First-principles data

Cu-substituted Al<sub>3</sub>Ta(110) (Al-terminated, one Al → Cu, site depth 4.0 Å); rev-vdW-DF2 (remark: this method missed its lab check on pure metals); substitution energy of Cu for Al relative to bulk Cu and bulk Al 0.63 eV
hexafluoroacetylacetone (enol) adsorbed on bare Cu2O(111), coverage 0.81 per nm², reacted: split into C5HO2F6 (on Cu) and H (on O), 1 O-H bond opened; HSE06-D3//r2SCAN+rVV10 (remark: not checked against measurements; other products may be lower); reactive adsorption energy from the gas (negative if exothermic) -1.86 eV
indium gallium oxide (amorphous, 1 In per 1 Ga), In atom (neighbours O at 2.02, 2.15, 2.18, 2.18, 2.24 and 2.25 Å; nearest metal In at 3.13 Å; 5.2 Å from the defect) at an O vacancy holding one H (charge 0; as H on metal; the missing O was bonded to 3 Ga; nearest metals Ga at 1.8 Å, In at 2.0 Å, Ga at 2.7 Å, Ga at 3.3 Å and Ga at 3.4 Å); r2SCAN (remark: not checked against measurements; a learned potential made the glass; this method's Ga and In couplings were 30 to 70% too small in two measured radicals; the isotropic part lacks core polarization; this form is never the stable one in HSE06); isotropic part of the ¹¹⁵In hyperfine tensor 53.9 MHz; A<sub>min</sub>(¹¹⁵In) (hyperfine principal value of smallest magnitude) 51.5 MHz; second-strongest principal hyperfine coupling to the indium-115 nucleus 51.7 MHz; ¹¹⁵In hyperfine interaction along the principal axis of strongest coupling 58.4 MHz
free-standing Hf<sub>0.5</sub>Zr<sub>0.5</sub>O<sub>2</sub> slab (parent phase: tetragonal P42/nmc, orientation: (112), cation layers: 16), indexed with a = 3.6 Å, b = 3.6 Å, c = 5.2 Å, alternating Hf/Zr layers, no adsorbates; r2SCAN on r2SCAN+rVV10 geometries (remark: not checked against measurements); polymorph energy of the bulk from which the slab was cut, measured from the monoclinic (P21/c) bulk 114.1 meV per cation
decomposition of adsorbed RuCl(CO)<sub>2</sub> to adsorbed RuCl(CO) and adsorbed CO on the Ru(0001) surface; optB88-vdW//rev-vdW-DF2 (remark: this method puts whole depositions too far uphill); reaction energy for separately adsorbed reactants and products -0.47 eV
diamond cubic Si (space group Fd-3m), vacancy of Si next to interstitial Li, charge +1, spin 1, about Cs symmetry; r2SCAN on HSE06 geometries (remark: such values missed their lab check; not corrected for spin contamination; values under 150 MHz may be the supercell's); electron spin dipole-dipole part of the fine-structure parameter D 1252 MHz; magnitude of the spin-spin contribution to the fine-structure parameter E 38 MHz
Sc-substituted ZnO (P63mc, Zn-site dopant fraction 2.78%, dopant concentration 1.2×10²¹ cm⁻³), neutral dopants in a periodic supercell, undoped r2SCAN lattice parameters, without SOC; r2SCAN (remark: not checked against measurements); ratio of doped to pristine band group velocity at the Fermi level, with supercell folding corrected for 0.99; spectral weight retained by the unfolded band at E<sub>F</sub> 98 %; relative Sc weight in the band's Fermi-surface states 1.0 %; replaced-atom character of the undoped band at the Fermi surface 1.2 %
TaCl<sub>5</sub> adsorbed on amorphous SiO<sub>2</sub> functionalized with Si-CH<sub>3</sub> groups at 4.1 per nm², associative (non-dissociative) adsorption at 0.69 nm⁻²; rev-vdW-DF2//r2SCAN+rVV10 (remark: not checked against measurements; one small patch, and a learned potential made the glass); adsorption energy, defined as E(adsorbate/surface) − E(surface) − E(free adsorbate) -0.43 eV
beta-silicon carbide, Mg<sub>C</sub>, net charge +4, off-centre Mg in the optimised geometry, akin to an interstitial with an adjacent vacancy, scattering by mobile carriers omitted; PBEsol (partly with r2SCAN force constants) + T-matrix and Boltzmann transport (remark: the same calculation in r2SCAN missed its lab check on dopants that give free carriers; the defect's scattering is probably a little low; may not be converged in the phonon mesh; rough, as it's largely extrapolated to long waves; from a small supercell, whose images affect the defect strongly); lattice thermal conductivity at 300 K for a defect concentration of 1 × 10²¹ cm⁻³ 57.9 W/(m K)
wurtzite Al0.83Sc0.17N with Gd on 8.33% of the cation sites, stress-free, one quasi-random Al36Sc8Gd4N48 cell; HSE06 (remark: this method missed its lab check; 4f levels left out); calculated energy band gap (counting any defect levels) 4.54 eV
β-Si<sub>3</sub>N<sub>4</sub>(0001) with surface densities of 6.0 nm⁻² for NH<sub>2</sub> and 6.0 nm⁻² for NH, band of the rock of CH3 bonded to N (the 4th highest in wavenumber of 4 such; one mode per cell) at the reacting site after the step N-H* + SiMe2(NMe2)2 → N-SiMe2(NMe2)* + HNMe2, 1.5 nm² surface cell; rev-vdW-DF2 (remark: such values missed their lab check in r2SCAN+rVV10; the product may have lower forms); band position (harmonic approximation) 1047 cm⁻¹
one additional N atom incorporated in an amorphous Ti<sub>42</sub>Si<sub>8</sub>N<sub>50</sub> matrix, averaged over cells; r2SCAN on a learned potential's geometries (remark: a learned potential made the glass; too high, as those sites weren't relaxed in DFT); median energy of its other sites above the most stable 4.16 eV
cubic carbon (C) (space group Fd-3m), stretched along [110], otherwise unconstrained; HSE06 on r2SCAN geometries (remark: past the first instability in r2SCAN; on a coarse k-mesh that may miss the band edges); energy gap E<sub>g</sub> at the strain of maximum r2SCAN stress 0.26 eV
amorphous InGaZnO4, O atom (bonded to 2 In, 1 Ga and 1 Zn at 1.85 to 2.32 Å), defect-free, quenched sample 8; LAK on r2SCAN geometries (remark: such values missed their lab check; a learned potential made the glass); nuclear quadrupole coupling constant C_Q of ¹⁷O 2.57 MHz
GaN(10-10), with one F on each top Ga and one H on each top N, surface Ga atom (bonded to 4 N; 2.5 Å below the surface's top heavy atom; one of 6 alike); PBEsol ΔSCF on r2SCAN+rVV10 geometries (remark: its lab check passed, but had no case like this; its calibration, in a metal, may not carry over); Ga 2p3/2 XPS binding energy on the vacuum scale with single-line experimental calibration 1123.72 eV
reaction Pt(MeCp)* + H* → Pt* + MeCpH* on Pt(111), MeCpH: 1-methylcyclopentadiene; r2SCAN+rVV10//rev-vdW-DF2 (remark: this method puts whole depositions too far uphill); reaction energy for separately adsorbed reactants and products 0.22 eV
cleavage of the Sn–O bond by HBr in water for the Sn(OH)<sub>3</sub>-OSn(OH)<sub>3</sub> cluster model of SnO<sub>2</sub>, via initial addition of the incoming ligand to the metal, 1 M etchant as a preformed complex, 3 added explicit waters; LC-ωPBE-D3(BJ)/SMD//B3LYP-D4 (remark: this method missed its lab check; the change with temperature is unreliable; the metal has fewer neighbors than in many solids, so may react far more easily than its film; the metal may hold too few waters; ωB97M-V's barriers on metals are below measured ones; forms with a further bridge, which can be much lower, were left out); log10(k<sub>Eyring</sub>/s⁻¹) per bond at 80 °C with 1 mol/L pre-associated etchant 5.2
decomposition of adsorbed MoO(C<sub>2</sub>H<sub>4</sub>)Cl<sub>2</sub> to adsorbed MoOCl<sub>2</sub> and adsorbed C<sub>2</sub>H<sub>4</sub> on the Mo(110) surface; RPBE//rev-vdW-DF2 (remark: further bonds break past the saddle); forward barrier E<sub>a</sub>,fwd, referenced to the adsorbed reactant 0.54 eV
atomic H adsorbed on Ge(111), with one H on each top Ge atom, coverage 0.80 per nm², reacted: H2 (with H from the surface, unbound); HSE06-D3//r2SCAN+rVV10 (remark: not checked against measurements; other products may be lower); reactive adsorption energy from the gas (negative if exothermic) -1.44 eV
gas-phase reaction BiCl → Bi + Cl; a collision-limit estimate on ωB97M(2)//PBE0-D3(BJ) (remark: not checked against measurements; spin-orbit coupling is treated only roughly); common logarithm of an upper bound on the high-pressure-limit rate constant in s⁻¹ at 200 °C -17.2; common logarithm of an upper bound on the high-pressure-limit rate constant in s⁻¹ at 300 °C -11.6; common logarithm of an upper bound on the high-pressure-limit rate constant in s⁻¹ at 400 °C -7.6
the reaction Co(acac)3* → Co(CH3C(O)CHC(CH2)O)(acac)2* + H* on Al/Co-terminated CoAl(110), acac: acetylacetonate; optB88-vdW//rev-vdW-DF2 (remark: the same calculation in rev-vdW-DF2 missed its lab check); forward barrier E<sub>a</sub>,fwd, referenced to the adsorbed reactant 0.25 eV; TS energy vs. gas-phase reactant -1.96 eV
gas-phase reaction Al(C2H5)2(acac) → AlH(C2H5)(acac) + C2H4, acac: acetylacetonate; PBE0-D3(BJ) (remark: the same calculation in ωB97M-V missed its lab check on main-group barriers); activation enthalpy ΔH‡ at 298 K, one step 217.6 kJ mol⁻¹; activation entropy of an individual reaction step at 298 K and 1 bar -7 J/(mol K)
gaseous Mg(iPr-amd)2⁺, doublet, cation of: bis(N,N'-diisopropylacetamidinato)magnesium; ωB97X-D3(BJ); Mg partial atomic charge (Hirshfeld) 0.55 e; least positive Hirshfeld charge on one N,N'-diisopropylacetamidinato ligand -0.14 e; most positive Hirshfeld charge on one N,N'-diisopropylacetamidinato ligand 0.59 e; Hirshfeld atomic spin population of magnesium 0.01; lowest Hirshfeld spin population on one N,N'-diisopropylacetamidinato ligand 0.00; highest Hirshfeld spin population on one N,N'-diisopropylacetamidinato ligand 0.98
bare monoclinic HfO2(-111), one impact of a neutral 50 eV Ne atom, incident along the normal, aimed at a point 0.1 Å from the highest Hf atom, on a line that passes 1.69 Å from O at the top and 0.10 Å from Hf 0.9 Å below the top, slab at 0 K; PBEsol on r2SCAN geometries (remark: not checked against measurements; the pseudopotentials make the closest collision's repulsion too high; one trajectory, not a mean; too near zero to tell its sign); post-impact energy of the relaxed slab and all species leaving it, kinetic energy excluded, with respect to the original slab and the isolated projectile 0.11 eV
electron-induced cleavage of a free GaF<sub>2</sub>(NH<sub>2</sub>) molecule into neutral GaF<sub>2</sub>, the NH<sub>2</sub>⁺ fragment ion and 2 outgoing electrons; B2GP-PLYP-D3(BJ)//ωB97X-D3(BJ) (remark: not checked against measurements); 0 K thermochemical limit for the reaction 14.80 eV
gaseous Mo(CO)2(NO), name: dicarbonyl(nitrosyl)molybdenum; binary-encounter-Bethe (BEB) theory on Hartree-Fock orbitals with an ωB97M-V threshold (remark: not checked against measurements; its ionization threshold is unsure; Hartree-Fock's electronic state may differ from DFT's); electron-impact ionisation rate coefficient for Maxwellian electrons at kT = 2 eV 6.6e-16 m³/s; electron-impact ionisation rate coefficient for Maxwellian electrons at kT = 3 eV 3.7e-15 m³/s; electron-impact ionisation rate coefficient for Maxwellian electrons at kT = 5 eV 1.9e-14 m³/s; electron-impact ionisation rate coefficient for Maxwellian electrons at kT = 10 eV 8.8e-14 m³/s
W(110) (clean surface), reaction HfCp(NMe2)3 → C11H22HfN3* + H* (by C-H scission; HfCp(NMe2)3 = (cyclopentadienyl)tris(dimethylamido)hafnium) at a full inhibitor layer of trimethoxy(phenyl)silane (bound by SiPh(OMe)3 → SiC9H13O3* + ½ H2; 1.3 per nm²), cell footprint 1.48 nm², gas pressure set to 10 Pa; transition-state theory on optB88-vdW//r2SCAN+rVV10 (remark: not checked against measurements; with estimated vibrations); Arrhenius activation energy for reaction from the adsorbed state (250 °C) 0.84 eV; log10(k/s⁻¹) from the adsorbed state at 250 °C 0.1; lg of the reactive collision probability at the surface at 250 °C -6.4
clean (100)-oriented TiN surface, C atom (in C3H9Si; bonded to 3 H and Si, and to Ti of the surface) of reacted SiMe3Cl (split into C3H9Si (on N and Ti) and Cl (on Ti)), areal coverage of 0.86 per square nanometer; RPBE ΔSCF on r2SCAN+rVV10 geometries (remark: not checked against measurements; other products may be lower); C 1s XPS chemical shift vs. C bonded to 3 H and Si in TMCS vapor with the work function of the adsorbate-free surface added -2.44 eV
Ce-substituted Pbca ZrO<sub>2</sub> (antipolar orthorhombic), Ce/(all cations) = 3.12%, zero pressure, one Zr<sub>31</sub>CeO<sub>64</sub> SQS; LDA; min(a<sub>pc</sub>, b<sub>pc</sub>, c<sub>pc</sub>) 5.001 angstrom; intermediate axis length of the pseudocubic unit cell 5.043 angstrom; largest pseudocubic lattice parameter 5.219 angstrom
PtAl (space group P213), Al vacancy; RPBE (remark: the same calculation in r2SCAN missed its lab check on diffusion in compounds); E<sub>mig</sub> 0.98 eV; E<sub>a</sub> of diffusion including the defect formation energy, stoichiometric compound at 300 °C 2.45 eV
single Ru atom adsorbed on clean RuAl(110); RPBE (remark: the same calculation in r2SCAN+rVV10 missed its lab check on barriers; functionals disagree on its spin); surface migration energy by the hopping mechanism, easiest direction 0.713 eV
the reaction CH3OH* → CH3* + OH* on Si-terminated NbSi2(10-12); RPBE//rev-vdW-DF2 (remark: a structure isn't fully relaxed; a lower path, on which other bonds change too, may exist); forward barrier E<sub>a</sub>,fwd, referenced to the adsorbed reactant 0.96 eV; TS energy vs. gas-phase reactant 0.89 eV